{"compound": "4H-SiC(0001) surface with each topmost Si atom capped by one H atom", "system": "F atom (bonded to Si of the surface; accepting an H bond from F) of reacted XeF2 (split into Xe (with no bond to the surface), HF (with H from the slab, with no bond to the surface) and F (on Si)), adsorbate coverage of 1.02 per nm²", "method": "r2SCAN on r2SCAN+rVV10 geometries", "remark": "other products may be lower", "F Bader charge (ground state) [e]": -0.87, "Bader charge on core-ionised F, counting the hole's positive charge [e]": -0.06, "core-hole-induced increase in the adsorbate's Bader electron count (overestimates CT)": 0.16}